DFT results

Si3N4, silicon recoil atom, β-Si3N4 form, 0 K, 182-atom system, knock-on of an atom with 4 bonded N neighbours, aimed 25° away from one and about 3° away from [11-20], initial line of flight missing the N site 1.6 Å ahead by 0.7 Å by r2SCAN molecular dynamics (remark: not checked against measurements) → energy stored in the relaxed damage (after a recoil of 39.1 eV) 10.12 eV, energy stored in the relaxed damage (after a recoil of 42.8 eV) 10.15 eV
TiSi in Pnma, free-standing 0.48 nm diameter [001] nanowire, 6 atoms per repeat, as Ti3Si3, 300 K, current along the wire by r2SCAN (remark: not checked against measurements; partly reconstructed from the ideal cut; magnetic here, unlike the bulk, perhaps spuriously; functionals differ widely on its moments) → ballistic conductance (Fermi level shifted by -0.2 eV) 0.980 G₀, ballistic conductance (Fermi level shifted by -0.1 eV) 1.00 G₀, ballistic conductance (Fermi level shifted by +0.1 eV) 1.18 G₀, ballistic conductance (Fermi level shifted by +0.2 eV) 1.74 G₀
lone gold adatom on suspended monolayer 1H-MoSe2 with one oxygen dopant replacing an Se atom of the upper face by r2SCAN+rVV10 (remark: not checked against measurements) → barrier to pass through the sheet from where it lands (from above) 3.47 eV, barrier to pass through the sheet from where it lands (from below) 3.46 eV
wurtzite AlN with Ca on 16.7% of the cation sites and Hf on 16.7% of the cation sites, (0001) film at +1% biaxial strain, one quasi-random Al32Ca8Hf8N48 cell by PBEsol (remark: not checked against measurements) → static permittivity perpendicular to c (at fixed strain) 10.40, static permittivity along c (at fixed strain) 13.69
3C-SiC (F-43m) with P on 3.12% of the C sites (1.5×10²¹ cm⁻³), periodic array of neutral dopants, at the undoped r2SCAN lattice, no spin-orbit coupling by LAK on r2SCAN geometries (remark: not checked against measurements) → Fermi level above the conduction band edge (undoped host with as many electrons in rigid bands) 0.627 eV, density of states at the Fermi level (undoped host with as many electrons in rigid bands) 4e+21 per eV per cm³
a single Mo adatom on bare bixbyite In2O3(111), including any reaction with the surface by r2SCAN+rVV10 (remark: this method missed its lab check; it reacts with the surface, and a lower structure may well be missing) → binding energy against the free atom (positive if bound) 4.24 eV
Ir6 cluster on freestanding monolayer MoS2 with one in 16 top S atoms missing, no chemical reaction with the support by rev-vdW-DF2 (remark: the same calculation in r2SCAN+rVV10 missed its lab check; the flat form isn't level) → energy of the heaped or upright form less the flat-lying form -1.37 eV
uncovered TiN(100) compared with amorphous SiO2 having an OH density of 4.1 nm⁻², initial uptake of MoO2Br2 after the inhibitor butanethiol (100 Pa; a full layer wherever it stays), under 10 Pa of precursor by transition-state theory on rev-vdW-DF2//r2SCAN+rVV10 (no better than guessing on published processes) (remark: this method missed its lab check on sticking probabilities; first steps on ideal surfaces, not a film's selectivity; one patch of a glass that a learned potential made; the limits are for a further step that takes 1 s or no time; the slab has a lower form; this approach missed its lab check on selectivity; uptake on TiN(100) is rough) → lower limit of log10 of the uptake rate on TiN(100) over that on SiO2 (250 °C) -14.9, lower limit of log10 of the uptake rate on TiN(100) over that on SiO2 (400 °C) -11.5, lower limit of log10 of the uptake rate on TiN(100) over that on SiO2 (550 °C) -10.4, upper limit of log10 of the uptake rate on TiN(100) over that on SiO2 (250 °C) -11.8, upper limit of log10 of the uptake rate on TiN(100) over that on SiO2 (400 °C) -9.1, upper limit of log10 of the uptake rate on TiN(100) over that on SiO2 (550 °C) -7.3